Compound	Space group	Functional	Result
lead magnesium uranium oxide Pb2MgUO6	P21/c	r²SCAN	NN U–O separation 2.04 Å; NN Mg–O separation 2.11 Å; NN Pb–O separation 2.45 Å
francium copper antimonide Fr2CuSb	Cmcm	r²SCAN+rVV10	NN Cu–Sb separation 2.49 Å; NN Fr–Cu separation 3.64 Å
Sr2CuRhO6	I4/m	r²SCAN	NN Rh–O separation 1.94 Å; NN Cu–O separation 1.97 Å; NN Sr–O separation 2.55 Å
thallium copper iron telluride Tl2Cu3FeTe4	C222	r²SCAN+rVV10	NN Fe–Te separation 2.61 Å; NN Cu–Te separation 2.62 Å; NN Tl–Te separation 3.55 Å
intermetallic MgHfNi4	F-43m	r²SCAN	Ni–Ni nearest-neighbor distance 2.38 Å; NN Hf–Ni separation 2.81 Å; NN Mg–Ni separation 2.81 Å
rhodium antimonide RhSb	P63/mmc	r²SCAN	NN Rh–Sb separation 2.69 Å
titanium molybdenum carbide TiMo2C2	C2/c	r²SCAN	NN Mo–C separation 2.07 Å; NN Ti–C separation 2.07 Å
Al3Au2HfRhZr2	Amm2	r²SCAN	NN Au–Al separation 2.61 Å; NN Rh–Al separation 2.61 Å; NN Hf–Rh separation 2.72 Å; NN Zr–Rh separation 2.77 Å
intermetallic Ta3Nb8Pt2	P-1	r²SCAN	NN Ta–Nb separation 2.77 Å; Nb–Nb nearest-neighbor distance 2.78 Å; NN Nb–Pt separation 2.79 Å
cesium lithium mercury bromide CsLiHgBr4	P21/m	r²SCAN+rVV10	NN Li–Br separation 2.47 Å; NN Hg–Br separation 2.53 Å; NN Cs–Br separation 3.53 Å
AsO5W	C2/c	r²SCAN+U	NN As–O separation 1.68 Å; NN W–O separation 1.89 Å
strontium cobalt nitride Sr8Co3N8	C2/m	r²SCAN	NN Co–N separation 1.77 Å; NN Sr–N separation 2.53 Å
GeHfHgO5	C2/c	r²SCAN	NN Ge–O separation 1.74 Å; NN Hf–O separation 2.07 Å; NN Hg–O separation 2.11 Å
lanthanum gadolinium copper oxide La3GdCu2O8	P4mm	r²SCAN	NN Cu–O separation 1.98 Å; NN Gd–O separation 2.30 Å; NN La–O separation 2.36 Å
intermetallic WFeAl	I4mm	r²SCAN	NN Fe–Al separation 2.51 Å; NN W–Fe separation 2.56 Å
intermetallic Mo3OsBe8	P3m1	r²SCAN	Be–Be nearest-neighbor distance 2.17 Å; NN Mo–Be separation 2.55 Å; NN Os–Be separation 2.57 Å
intermetallic Nb12RuSn3	Pmmm	r²SCAN	Nb–Nb nearest-neighbor distance 2.45 Å; NN Nb–Ru separation 2.85 Å; NN Nb–Sn separation 2.91 Å
intermetallic HfPd2Au	P4/mmm	r²SCAN	NN Hf–Pd separation 2.82 Å; NN Pd–Au separation 2.83 Å
beryllium indium aluminum selenide BeInAlSe4	I-4	r²SCAN	NN Be–Se separation 2.26 Å; NN Al–Se separation 2.40 Å; NN In–Se separation 2.60 Å
potassium manganese hydride K5MnH8	Cmmm	r²SCAN	NN Mn–H separation 1.67 Å; NN K–H separation 2.65 Å
ytterbium nickel boride Yb3Ni7B2	P63/mmc	r²SCAN	NN Ni–B separation 2.01 Å; Ni–Ni nearest-neighbor distance 2.49 Å; NN Yb–Ni separation 2.88 Å
silver tin telluride Ag2SnTe2	Pm	r²SCAN+rVV10	NN Ag–Te separation 2.80 Å; NN Sn–Te separation 2.97 Å
plutonium fluoride Pu2F5	Ibam	r²SCAN	NN Pu–F separation 2.45 Å
intermetallic Ti5Ru6In	Immm	r²SCAN	NN Ti–Ru separation 2.63 Å; NN Ru–In separation 2.73 Å